First-principles data

MACE-MPA-0+D3(BJ) (machine-learned potential) predicts that SiGe3S8 in I-42m has a shear modulus (VRH average) of 11.52 GPa, a Hill Young's modulus EH of 29.12 GPa, a highest Γ-point phonon frequency of the simulation cell of 516.6 cm^-1, a formation energy referenced to the P42/nmc phases of GeS2 and SiS2 of -4.073 meV per atom and a Poisson's ratio (Hill) of 0.264. MACE-MPA-0 (machine-learned potential) predicts that MnFeGe in Pnma has a shear modulus (VRH average) of 49.74 GPa, a Hill Young's modulus EH of 132.8 GPa and a Poisson's ratio (Hill) of 0.335. EAM (force field) gives W6Ag in R-3 a shear modulus (VRH average) of 127.6 GPa, a Hill Young's modulus EH of 326.2 GPa, an elastic stiffness constant C11 of 426.0 GPa, an elastic stiffness constant C12 of 160.3 GPa, an elastic stiffness constant C13 of 150.7 GPa and an elastic stiffness constant C33 of 436.1 GPa. SevenNet-l3i5 (machine-learned potential) predicts that TiPt2Zn2 in C2/m has a shear modulus (VRH average) of 40.85 GPa, a Hill Young's modulus EH of 112.9 GPa, a Poisson's ratio (Hill) of 0.382, a longitudinal sound velocity vl (polycrystalline) of 4.120 km/s, a transverse acoustic velocity vT in polycrystalline form of 1.800 km/s and a θD^el of 245.4 K. PET-OMat-S (machine-learned potential) predicts that Fe3Co7 in P-6m2 has a shear modulus (VRH average) of 75.74 GPa, a Hill Young's modulus EH of 179.5 GPa, an elastic stiffness constant C11 of 222.3 GPa, an elastic stiffness constant C12 of 74.25 GPa, an elastic stiffness constant C13 of 19.71 GPa and an elastic stiffness constant C33 of 193.8 GPa. PET-MAD-S 1.6 (machine-learned potential) predicts that Zr6PdTe2 in P-62m has a shear modulus (VRH average) of 54.09 GPa, a Hill Young's modulus EH of 140.8 GPa, an elastic stiffness constant C11 of 187.6 GPa, an elastic stiffness constant C12 of 75.90 GPa, an elastic stiffness constant C13 of 88.91 GPa and an elastic stiffness constant C33 of 181.4 GPa. PET-OMAD-S (machine-learned potential) gives BaPd2InAl in P4/nmm a shear modulus (VRH average) of 17.97 GPa, a Hill Young's modulus EH of 49.80 GPa, an elastic stiffness constant C11 of 101.0 GPa, an elastic stiffness constant C12 of 49.60 GPa, an elastic stiffness constant C13 of 64.16 GPa and an elastic stiffness constant C33 of 97.81 GPa. PET-OMAD-S (machine-learned potential) gives MgInBi in F-43m a shear modulus (VRH average) of 4.94 GPa, a Hill Young's modulus EH of 14.16 GPa, an elastic stiffness constant C11 of 56.55 GPa, an elastic stiffness constant C12 of 24.09 GPa, an elastic stiffness constant C44 of 1.57 GPa and a Poisson's ratio (Hill) of 0.432. MACE-MPA-0 (machine-learned potential) gives VRuIrGa in F-43m a shear modulus (VRH average) of 78.39 GPa, a Hill Young's modulus EH of 212.3 GPa, an elastic stiffness constant C11 of 287.1 GPa, an elastic stiffness constant C12 of 220.8 GPa, an elastic stiffness constant C44 of 137.8 GPa and a Poisson's ratio (Hill) of 0.354. PET-OMAD-S (machine-learned potential) predicts that Ti2Os3RuSi2 in Pn-3m has a shear modulus (VRH average) of 130.7 GPa, a Hill Young's modulus EH of 336.1 GPa, a highest Γ-point phonon frequency of the simulation cell of 450.6 cm^-1, a formation energy referenced to the Fm-3m phases of TiRu2Si and TiOs2Si of -0.919 meV per atom, a Poisson's ratio (Hill) of 0.286 and a longitudinal sound velocity vl (polycrystalline) of 5.822 km/s. PET-OMat-S (machine-learned potential) gives Ag4AlGa3Te8 in P1 a shear modulus (VRH average) of 14.06 GPa, a Hill Young's modulus EH of 36.77 GPa, a highest Γ-point phonon frequency of the simulation cell of 315.7 cm^-1, a formation energy referenced to the P21/c phases of AgGaTe2 and AgAlTe2 of -0.128 meV per atom, a Poisson's ratio (Hill) of 0.308 and a longitudinal sound velocity vl (polycrystalline) of 2.997 km/s. SevenNet-l3i5+D3(BJ) (machine-learned potential) gives MgGa2SnAs4 in I-42m a shear modulus (VRH average) of 18.56 GPa, a Hill Young's modulus EH of 50.13 GPa, an elastic stiffness constant C11 of 72.27 GPa, an elastic stiffness constant C12 of 46.00 GPa, an elastic stiffness constant C13 of 47.51 GPa and an elastic stiffness constant C33 of 77.58 GPa. MACE-MPA-0 (machine-learned potential) predicts that V2PdNi in Cmmm has a shear modulus (VRH average) of 86.46 GPa, a Hill Young's modulus EH of 225.1 GPa, an elastic stiffness constant C11 of 261.4 GPa, an elastic stiffness constant C12 of 176.1 GPa, an elastic stiffness constant C13 of 131.8 GPa and an elastic stiffness constant C33 of 303.3 GPa. PET-OMat-S (machine-learned potential) gives Pd2Au8InSn in P-1 a shear modulus (VRH average) of 18.07 GPa, a Hill Young's modulus EH of 51.64 GPa, a highest Γ-point phonon frequency of the simulation cell of 136.0 cm^-1, a formation energy referenced to the C2/m phases of PdAu4In and PdAu4Sn of 0.181 meV per atom, a Poisson's ratio (Hill) of 0.429 and a longitudinal sound velocity vl (polycrystalline) of 3.077 km/s. MACE-MPA-0 (machine-learned potential) gives Ca3PdZn8 in C2/m a shear modulus (VRH average) of 24.82 GPa, a Hill Young's modulus EH of 64.54 GPa, an elastic stiffness constant C11 of 77.40 GPa, an elastic stiffness constant C12 of 37.13 GPa, an elastic stiffness constant C13 of 38.48 GPa and an elastic stiffness constant C33 of 107.7 GPa. MACE-MPA-0 (machine-learned potential) gives Ti2Cr2C3 in R-3m (remark: doubtful: the cell is unstable against strain in DFT) a shear modulus (VRH average) of 76.11 GPa, a Hill Young's modulus EH of 203.0 GPa, an elastic stiffness constant C11 of 338.4 GPa, an elastic stiffness constant C12 of 135.1 GPa, an elastic stiffness constant C13 of 135.5 GPa and an elastic stiffness constant C33 of 342.8 GPa.